Calculated properties

We ran r2SCAN+rVV10 on the band of the O-H stretch of hydrogen-bonded OH bonded to Si (the higher in wavenumber of 2 such; one mode per cell) at the reacting site before the step Sn-O-H* + HfCl4 → Sn-O-HfCl3* + HCl (earlier: SnCl4 binds at O-H and loses Cl as HCl, then H2O replaces the grafted group's Cl with OH, releasing HCl (three times)) on α-cristobalite SiO2(101) surface with 4.9 single silanol groups per nm² (cell area 1.6 nm²) (remark: such values missed their lab check in r2SCAN+rVV10) and found that its harmonic wavenumber is 3420 cm-1 and its harmonic wavenumber with D in place of H is 2497 cm-1.